{"formula": "Rb2CaZn2S4", "sg": "C2/m, #12", "xc": "HSE", "lattice constant a [Å]": 15.45, "lattice constant b [Å]": 4.016, "lattice constant c [Å]": 7.830, "density [g/cm³]": 3.405, "mean distance to the nearest neighbour [Å]": 2.617, "β of the conventional cell [°]": 109.3}
{"formula": "Cd5S3Se2", "sg": "Imm2", "xc": "r²SCAN+D4", "remark": "doubtful: it includes the strain energy of another functional's geometry", "energy of formation [eV/atom]": -0.79}
{"formula": "laurionite-type BaHOI", "case": "Rb_Ba center, site fraction 1/8", "xc": "vdW-DF-C09", "remark": "doubtful: it includes the strain energy of another functional's geometry", "substitution energy [eV]": 4.30}
{"formula": "Sr2HFCl2", "sg": "P-4m2", "case": "S substituting for Cl, 1 in 16", "xc": "HSE", "remark": "doubtful: two programs disagree under PBEsol", "largest spin moment on one atom [μB]": 0.732}